We ran DFT-LDA on ZrTe<sub>2</sub> (P-3m1) ((0001)-plane biaxial strain: +2%, cell clamped out of plane) (remark: without LO-TO splitting) and found that its top optical phonon is 214 cm-1.

When ordered CdS<sub>0.1</sub>Se<sub>0.9</sub> (Cm) (strained +4.5% in shear between [010] and [100]) is calculated with DFT (PBEsol), the mean electron mass is 0.05 m_e.